Relaxed structures from a DFT study of the Zn vacancy at the Se core of the 30° Shockley partial in ZnSe (F-43m)

They can include metastable forms and reference structures, such as a clean host or a free molecule. Learned potentials proposed many of the starting structures, and made any amorphous part.

The defect in the dipole's cell (Se288Zn287, charge +2), relaxed in r2SCAN:
575
Lattice="21.4935 -19.6491 0.9503 20.2659 19.6491 -1.1305 0 0 16.0278" pbc="T T T"
Zn 13.333 10.189 -0.468
Zn 27.229 10.25 -0.504
Se 13.366 12.662 -0.45
Se 27.237 12.687 -0.452
Se 22.644 6.13 -0.359
Zn 17.965 6.899 -0.369
Zn 24.939 6.972 -0.413
Se 17.98 9.362 -0.394
Se 24.928 9.413 -0.423
Zn 20.293 10.195 -0.381
Se 20.324 12.652 -0.352
Zn 15.699 13.459 -0.371
Zn 22.635 13.493 -0.376
Zn 22.702 3.689 -0.284
Se 22.69 15.946 -0.302
Zn 18.093 16.754 -0.268
Se 25.245 -0.418 -0.08
Zn 20.721 0.418 -0.086
Zn 27.491 0.468 -0.102
Se 18.483 -0.492 -0.022
Se 23.132 -3.684 0.101
Zn 25.438 -2.874 0.116
Se 30.211 -3.612 0.222
Zn 18.549 -2.94 0.152
Zn 16.275 -6.329 0.294
Zn 30.191 -6.113 0.303
Se 16.315 -3.907 0.266
Se 13.948 -7.058 0.402
Zn 9.286 -6.173 0.591
Zn 11.585 -2.947 0.624
Zn 32.568 -2.913 0.57
Se 9.283 -3.735 0.697
Se 37.25 -3.725 0.66
Zn 4.736 -2.853 0.777
Se 39.713 -0.434 0.802
Se 4.851 -0.396 0.873
Se 32.778 -0.418 0.863
Zn 2.559 0.432 0.944
Zn 9.384 0.395 0.947
Zn 37.429 0.404 0.859
Se 37.585 2.851 1.066
Zn 5.079 3.71 1.131
Se 9.745 2.834 1.195
Zn 33.079 3.779 1.21
Se 11.616 -0.548 1.335
Zn 12.141 3.581 1.297
Se 33.058 6.194 1.286
Zn 7.486 6.956 1.282
Zn 30.746 0.665 1.403
Se 12.14 6.066 1.446
Se 30.747 3.03 1.453
Zn 28.398 7.017 1.467
Se 14.49 9.357 1.542
Se 28.395 9.443 1.487
Se 16.911 2.797 1.627
Se 19.162 6.102 1.639
Se 26.115 6.159 1.587
Zn 14.464 6.884 1.556
Zn 21.467 6.936 1.643
Se 21.458 9.386 1.622
Zn 16.812 10.174 1.604
Zn 23.763 10.222 1.588
Se 16.848 12.639 1.632
Se 23.777 12.669 1.622
Zn 26.082 13.501 1.562
Se 15.154 -0.667 1.713
Se 23.885 2.86 1.729
Zn 19.207 3.65 1.706
Zn 26.149 3.725 1.656
Zn 19.169 13.468 1.654
Se 19.227 15.926 1.729
Zn 21.547 16.775 1.711
Se 28.705 -0.4 1.931
Zn 17.361 0.4 1.926
Zn 24.097 0.422 1.923
Se 21.826 -0.426 1.955
Se 24.239 -16.764 2.087
Zn 19.64 -15.956 2.132
Se 26.642 -3.66 2.144
Zn 21.982 -2.876 2.111
Se 19.699 -13.506 2.218
Se 26.643 -13.481 2.173
Zn 22.018 -12.674 2.178
Se 22.04 -10.218 2.22
Zn 24.358 -9.399 2.208
Se 24.356 -6.936 2.195
Zn 19.726 -6.175 2.223
Zn 26.675 -6.133 2.22
Se 19.695 -3.724 2.168
Zn 15.147 -3.11 2.22
Zn 28.967 -2.884 2.183
Zn 15.123 -12.687 2.315
Se 29.008 -10.219 2.261
Zn 17.434 -9.468 2.295
Se 17.432 -7.031 2.316
Se 31.357 -6.935 2.326
Se 15.113 -10.258 2.372
Zn 31.335 -9.42 2.356
Zn 12.794 -6.33 2.43
Se 12.854 -3.912 2.449
Zn 10.449 -9.429 2.511
Zn 33.699 -6.177 2.499
Se 10.448 -6.998 2.572
Se 33.747 -3.697 2.576
Zn 8.139 -2.889 2.706
Zn 36.104 -2.909 2.669
Se 5.837 -3.703 2.776
Zn 40.868 0.412 2.82
Se 1.399 -0.414 2.942
Se 8.134 -0.432 2.861
Se 36.251 -0.441 2.853
Zn 5.891 0.467 2.927
Zn 34.004 0.454 2.889
Se 6.223 2.897 3.144
Zn 36.479 3.696 3.087
Se 34.15 2.881 3.194
Zn 8.595 3.663 3.191
Se 8.639 6.126 3.295
Zn 31.903 7.003 3.31
Se 13.427 2.796 3.421
Zn 10.98 6.901 3.428
Se 11.002 9.383 3.418
Zn 29.548 3.821 3.475
Se 29.579 6.23 3.458
Zn 13.33 10.181 3.535
Zn 27.233 10.25 3.503
Se 27.241 12.687 3.549
Zn 15.755 3.622 3.618
Se 15.671 6.081 3.572
Se 22.651 6.132 3.648
Zn 17.984 6.913 3.633
Zn 24.944 6.973 3.596
Se 17.981 9.37 3.612
Se 24.932 9.414 3.584
Zn 20.295 10.199 3.627
Se 13.365 12.654 3.556
Zn 15.697 13.455 3.636
Zn 22.629 13.491 3.634
Se 20.42 2.85 3.73
Se 27.323 2.894 3.668
Zn 22.71 3.688 3.722
Se 20.318 12.654 3.656
Se 22.672 15.943 3.708
Zn 18.093 16.752 3.745
Se 11.582 -0.662 3.753
Zn 13.781 0.43 3.757
Zn 20.654 0.416 3.936
Zn 27.499 0.472 3.918
Se 18.375 -0.442 3.984
Se 25.254 -0.415 3.952
Se 20.765 -16.783 4.13
Zn 23.087 -15.939 4.094
Se 23.14 -3.681 4.135
Zn 18.527 -2.893 4.15
Zn 25.445 -2.871 4.136
Se 23.162 -13.485 4.178
Zn 18.566 -12.695 4.242
Zn 25.486 -12.663 4.177
Se 25.521 -10.2 4.215
Zn 20.888 -9.415 4.235
Se 20.878 -6.961 4.238
Se 27.862 -6.918 4.236
Zn 23.187 -6.14 4.201
Se 30.209 -3.609 4.231
Se 16.246 -13.513 4.312
Se 18.578 -10.249 4.301
Zn 27.846 -9.394 4.255
Zn 16.257 -6.213 4.31
Zn 30.188 -6.109 4.308
Se 16.25 -3.762 4.271
Zn 13.959 -9.472 4.397
Se 13.959 -7.043 4.438
Zn 11.643 -3.095 4.396
Se 11.624 -10.219 4.499
Zn 9.29 -6.172 4.59
Zn 32.566 -2.912 4.578
Se 9.303 -3.729 4.666
Se 37.25 -3.728 4.669
Zn 4.712 -2.859 4.794
Se 39.716 -0.435 4.822
Zn 9.367 0.407 4.807
Se 4.787 -0.404 4.917
Se 32.776 -0.417 4.872
Zn 37.432 0.403 4.873
Zn 2.513 0.436 4.973
Se 37.586 2.851 5.079
Zn 5.064 3.718 5.146
Se 9.816 2.798 5.18
Zn 33.08 3.788 5.22
Se 33.061 6.204 5.298
Zn 7.479 6.961 5.288
Zn 30.748 0.671 5.418
Zn 12.204 3.55 5.411
Se 12.159 6.04 5.437
Se 30.748 3.036 5.465
Zn 28.402 7.027 5.475
Se 14.494 9.354 5.545
Se 28.404 9.454 5.494
Se 19.174 6.12 5.647
Se 26.119 6.163 5.596
Zn 14.48 6.882 5.561
Zn 21.479 6.947 5.65
Se 21.466 9.396 5.629
Zn 16.815 10.178 5.613
Zn 23.772 10.231 5.594
Se 16.85 12.642 5.641
Se 23.788 12.678 5.626
Zn 26.095 13.515 5.565
Se 16.942 2.845 5.675
Se 23.881 2.862 5.741
Zn 19.247 3.671 5.723
Zn 26.147 3.727 5.666
Zn 19.172 13.47 5.666
Se 19.232 15.928 5.742
Zn 21.554 16.774 5.731
Se 14.898 -0.453 5.79
Se 28.707 -0.397 5.95
Zn 17.171 0.415 5.94
Zn 24.063 0.423 5.935
Se 21.782 -0.417 5.972
Se 24.226 -16.762 6.093
Zn 19.64 -15.955 6.149
Zn 21.95 -2.867 6.125
Se 19.702 -13.505 6.24
Se 26.637 -13.476 6.181
Zn 22.019 -12.672 6.194
Se 22.043 -10.216 6.239
Zn 24.36 -9.397 6.222
Se 24.358 -6.934 6.213
Zn 19.706 -6.141 6.237
Zn 26.676 -6.131 6.232
Se 19.65 -3.686 6.182
Se 26.643 -3.658 6.162
Zn 15.018 -2.898 6.207
Zn 28.968 -2.882 6.195
Zn 15.123 -12.667 6.332
Se 29.008 -10.217 6.262
Zn 17.422 -9.414 6.307
Zn 31.334 -9.416 6.349
Se 17.402 -6.966 6.33
Se 31.359 -6.933 6.326
Se 15.111 -10.234 6.402
Zn 12.78 -6.205 6.426
Se 12.762 -3.773 6.422
Zn 10.457 -9.404 6.515
Zn 33.701 -6.178 6.504
Se 10.456 -6.971 6.573
Se 33.749 -3.698 6.582
Zn 8.175 -2.851 6.697
Zn 36.105 -2.91 6.676
Se 5.868 -3.69 6.767
Se 8.233 -0.404 6.811
Zn 40.876 0.407 6.843
Se 36.25 -0.442 6.862
Zn 5.971 0.444 6.901
Zn 34.006 0.459 6.896
Se 1.409 -0.417 6.986
Se 6.242 2.89 7.129
Zn 36.481 3.707 7.096
Se 34.153 2.887 7.201
Zn 8.61 3.647 7.176
Se 8.648 6.12 7.281
Zn 31.903 7.024 7.318
Zn 10.979 6.923 7.404
Se 11.003 9.399 7.41
Se 13.421 2.827 7.482
Zn 29.543 3.829 7.483
Se 29.581 6.239 7.467
Zn 13.336 10.182 7.541
Zn 27.236 10.26 7.509
Zn 15.73 3.663 7.644
Se 15.678 6.113 7.588
Zn 17.997 6.927 7.643
Zn 24.944 6.977 7.604
Se 17.991 9.383 7.621
Se 24.937 9.419 7.591
Zn 20.305 10.209 7.635
Se 13.368 12.656 7.562
Se 27.246 12.696 7.553
Zn 15.7 13.457 7.645
Zn 22.648 13.501 7.642
Se 27.318 2.897 7.678
Zn 22.705 3.688 7.737
Se 22.651 6.134 7.657
Se 20.334 12.664 7.663
Se 22.711 15.953 7.716
Se 11.507 -0.558 7.752
Zn 13.677 0.393 7.793
Se 20.414 2.854 7.751
Zn 18.096 16.751 7.755
Zn 20.577 0.41 7.948
Zn 27.476 0.473 7.927
Se 18.277 -0.407 7.997
Se 25.226 -0.413 7.963
Se 20.772 -16.789 8.139
Zn 23.093 -15.945 8.11
Se 23.115 -3.672 8.147
Zn 25.426 -2.869 8.145
Se 23.17 -13.49 8.188
Zn 25.492 -12.665 8.191
Se 25.529 -10.204 8.222
Zn 20.882 -9.397 8.244
Se 20.862 -6.94 8.247
Se 27.869 -6.919 8.241
Zn 23.176 -6.132 8.211
Se 30.214 -3.61 8.236
Zn 18.448 -2.856 8.162
Se 16.248 -13.499 8.323
Zn 18.563 -12.665 8.251
Se 18.567 -10.213 8.31
Zn 27.853 -9.394 8.26
Zn 16.216 -6.118 8.316
Zn 30.194 -6.11 8.312
Se 16.146 -3.664 8.263
Zn 13.941 -9.396 8.406
Se 13.918 -6.956 8.448
Zn 11.581 -2.847 8.422
Se 11.623 -10.196 8.508
Zn 9.292 -6.148 8.59
Zn 32.569 -2.91 8.583
Se 9.3 -3.714 8.666
Se 37.252 -3.727 8.677
Zn 4.763 -2.849 8.8
Se 39.715 -0.437 8.836
Zn 9.579 0.411 8.813
Se 4.898 -0.394 8.938
Se 32.776 -0.415 8.875
Zn 37.432 0.403 8.88
Zn 2.599 0.427 8.99
Se 37.59 2.85 9.082
Zn 5.097 3.705 9.147
Se 9.794 2.855 9.192
Zn 33.082 3.798 9.224
Se 33.063 6.216 9.302
Zn 7.492 6.959 9.283
Zn 30.747 0.676 9.414
Zn 12.13 3.679 9.377
Se 12.147 6.136 9.432
Se 30.75 3.042 9.468
Zn 28.398 7.033 9.483
Se 28.403 9.462 9.503
Se 26.116 6.162 9.606
Zn 14.488 6.904 9.582
Se 14.501 9.373 9.557
Se 21.471 9.399 9.637
Zn 16.824 10.186 9.624
Zn 23.777 10.238 9.602
Se 16.858 12.649 9.649
Se 23.805 12.688 9.635
Zn 26.114 13.531 9.574
Se 16.918 2.856 9.69
Zn 19.227 3.674 9.739
Zn 26.136 3.725 9.676
Se 19.169 6.123 9.66
Zn 21.477 6.949 9.659
Zn 19.181 13.474 9.673
Se 19.247 15.932 9.748
Zn 21.572 16.775 9.732
Se 23.867 2.858 9.755
Se 14.809 -0.409 9.888
Se 28.71 -0.399 9.943
Zn 24.012 0.416 9.943
Se 21.715 -0.411 9.99
Zn 17.108 0.429 10.007
Se 24.255 -16.767 10.098
Zn 21.906 -2.86 10.13
Zn 19.645 -15.958 10.151
Se 19.708 -13.508 10.232
Se 26.652 -13.485 10.186
Zn 22.025 -12.675 10.197
Se 22.051 -10.22 10.232
Zn 24.367 -9.401 10.225
Se 24.365 -6.939 10.208
Zn 19.678 -6.116 10.242
Zn 26.681 -6.134 10.234
Se 19.593 -3.66 10.189
Se 26.647 -3.662 10.158
Zn 28.97 -2.884 10.197
Zn 15.12 -12.637 10.333
Se 29.014 -10.218 10.265
Zn 17.405 -9.359 10.312
Se 17.359 -6.901 10.339
Se 31.362 -6.932 10.332
Zn 14.958 -2.852 10.275
Se 15.101 -10.198 10.398
Zn 31.338 -9.415 10.354
Zn 10.454 -9.386 10.526
Zn 33.703 -6.175 10.509
Zn 12.741 -6.115 10.452
Se 12.682 -3.669 10.455
Se 10.444 -6.951 10.584
Se 33.75 -3.696 10.588
Zn 36.105 -2.908 10.682
Zn 8.234 -2.839 10.712
Se 5.912 -3.67 10.785
Zn 40.897 0.409 10.843
Se 8.452 -0.389 10.851
Se 36.246 -0.441 10.867
Zn 6.136 0.432 10.925
Zn 34.002 0.459 10.899
Se 1.434 -0.415 10.979
Se 6.269 2.888 11.141
Zn 36.48 3.703 11.095
Se 34.152 2.886 11.203
Zn 8.617 3.685 11.199
Se 8.649 6.151 11.294
Zn 31.905 7.03 11.323
Zn 13.236 0.57 11.409
Se 13.313 2.96 11.449
Zn 10.978 6.948 11.434
Se 11.003 9.421 11.424
Zn 29.546 3.831 11.486
Se 29.583 6.242 11.471
Zn 27.236 10.268 11.518
Se 15.662 6.09 11.607
Zn 24.935 6.974 11.611
Se 17.987 9.372 11.631
Se 24.936 9.418 11.599
Zn 13.337 10.196 11.551
Zn 20.301 10.203 11.642
Se 13.369 12.668 11.569
Se 27.257 12.708 11.567
Zn 22.649 13.5 11.647
Se 27.323 2.897 11.68
Zn 15.692 3.623 11.659
Zn 22.68 3.675 11.75
Se 22.64 6.123 11.666
Zn 17.978 6.912 11.659
Se 20.335 12.66 11.67
Zn 15.703 13.462 11.651
Se 22.719 15.954 11.722
Se 20.382 2.839 11.767
Zn 18.099 16.754 11.756
Se 25.243 -0.42 11.937
Zn 27.487 0.472 11.917
Zn 20.486 0.394 11.981
Se 20.783 -16.787 12.142
Zn 23.108 -15.949 12.109
Se 23.125 -3.684 12.121
Zn 25.432 -2.876 12.138
Se 18.152 -0.396 12.105
Se 23.177 -13.493 12.191
Zn 18.567 -12.682 12.238
Zn 25.501 -12.671 12.194
Se 25.532 -10.208 12.228
Zn 20.89 -9.409 12.235
Se 20.872 -6.955 12.219
Se 27.87 -6.923 12.247
Zn 23.182 -6.141 12.202
Se 30.214 -3.613 12.242
Zn 18.397 -2.841 12.183
Se 16.248 -13.505 12.311
Se 18.578 -10.234 12.273
Zn 27.857 -9.399 12.266
Zn 16.181 -6.05 12.349
Zn 30.195 -6.114 12.32
Zn 13.938 -9.371 12.407
Se 16.066 -3.575 12.37
Se 11.624 -10.189 12.512
Se 13.898 -6.925 12.453
Zn 11.651 -2.831 12.537
Zn 9.305 -6.127 12.612
Zn 32.569 -2.912 12.589
Se 9.349 -3.687 12.701
Se 37.255 -3.722 12.682
Zn 4.771 -2.847 12.803
Se 39.716 -0.434 12.829
Se 4.931 -0.392 12.914
Se 32.775 -0.417 12.881
Zn 9.659 0.435 12.892
Zn 37.432 0.404 12.881
Se 11.907 -0.481 13.007
Zn 2.623 0.426 12.978
Se 37.59 2.852 13.084
Zn 5.1 3.699 13.15
Se 9.788 2.882 13.204
Zn 33.078 3.786 13.228
Se 33.058 6.203 13.304
Zn 7.493 6.963 13.302
Zn 30.744 0.669 13.418
Se 30.747 3.034 13.472
Zn 12.152 3.664 13.534
Se 12.139 6.138 13.451
Zn 28.399 7.029 13.487
Se 28.401 9.456 13.508
Se 26.116 6.162 13.608
Zn 14.471 6.908 13.595
Se 14.498 9.377 13.563
Se 21.458 9.379 13.644
Zn 16.82 10.185 13.629
Zn 23.764 10.226 13.608
Se 23.794 12.677 13.643
Zn 26.102 13.522 13.582
Se 16.831 2.757 13.721
Zn 19.149 3.61 13.749
Zn 26.144 3.727 13.677
Se 19.143 6.075 13.668
Zn 21.449 6.923 13.664
Se 16.856 12.648 13.654
Zn 19.177 13.473 13.676
Zn 21.563 16.776 13.729
Se 23.879 2.857 13.753
Se 19.24 15.931 13.75
Se 21.794 -0.432 13.929
Se 28.705 -0.402 13.946
Zn 24.069 0.417 13.918
Se 24.259 -16.768 14.105
Se 19.646 -3.709 14.136
Zn 21.942 -2.881 14.113
Zn 19.646 -15.957 14.152
Se 19.705 -13.507 14.233
Se 26.654 -13.489 14.194
Zn 22.024 -12.677 14.198
Se 22.046 -10.221 14.235
Zn 24.364 -9.402 14.228
Se 24.361 -6.94 14.211
Zn 19.706 -6.158 14.224
Zn 26.679 -6.137 14.239
Se 26.645 -3.664 14.16
Zn 28.969 -2.886 14.202
Zn 16.983 0.331 14.249
Zn 15.12 -12.669 14.325
Se 29.013 -10.215 14.279
Zn 17.424 -9.436 14.28
Se 17.404 -6.994 14.266
Se 31.36 -6.93 14.345
Se 15.107 -10.237 14.372
Zn 31.338 -9.414 14.373
Zn 10.453 -9.399 14.533
Zn 12.754 -6.151 14.5
Zn 33.701 -6.174 14.519
Zn 15.004 -2.871 14.542
Se 10.447 -6.966 14.6
Se 12.713 -3.721 14.589
Se 33.749 -3.695 14.596
Zn 36.105 -2.907 14.688
Zn 8.216 -2.85 14.724
Se 5.897 -3.678 14.797
Zn 40.886 0.411 14.837
Se 8.396 -0.398 14.869
Se 36.248 -0.44 14.87
Zn 6.088 0.433 14.939
Zn 34.001 0.455 14.906
Se 1.421 -0.414 14.956
Zn 36.479 3.698 15.1
Se 6.247 2.885 15.158
Se 34.15 2.882 15.209
Zn 8.598 3.67 15.206
Se 14.771 -0.499 15.308
Se 8.647 6.139 15.311
Zn 31.898 6.999 15.328
Se 13.289 2.707 15.439
Se 11.001 9.406 15.443
Zn 29.545 3.819 15.493
Se 29.575 6.227 15.476
Zn 10.985 6.928 15.457
Zn 15.518 3.609 15.628
Se 15.652 6.078 15.604
Se 27.321 2.891 15.685
Se 20.415 2.842 15.753
Se 20.777 -16.785 16.148
Zn 23.102 -15.946 16.112
Se 23.17 -13.49 16.196
Zn 18.565 -12.689 16.247
Zn 25.495 -12.668 16.196
Se 25.526 -10.205 16.235
Zn 20.885 -9.416 16.242
Se 20.872 -6.962 16.23
Zn 23.183 -6.143 16.209
Se 16.245 -13.511 16.317
Se 18.571 -10.242 16.288
Zn 27.852 -9.397 16.277
Se 27.865 -6.921 16.256
Zn 13.947 -9.483 16.399
Se 11.615 -10.225 16.516
